Simulation summary

ScCo2B6 in Immm | r²SCAN | interband ε2 (0.5 eV): 25 | interband ε2 (0.75 eV): 22 | interband ε2 (1 eV): 25 | interband ε2 (1.25 eV): 25 | interband ε2 (1.5 eV): 22 | interband ε2 (2 eV): 20